Rb2NbO3F [I4mm] by r2SCAN shifted to the HSE06 gap => onset of direct absorption at 1 per μm 3.88 eV, theoretical onset above band gap 0.90 eV, onset of direct absorption at 10 per μm 4.70 eV, direct absorption at 589 nm 0.00 per μm, efficiency of an ideal solar cell 0.5 μm thick by direct absorption 0.1 %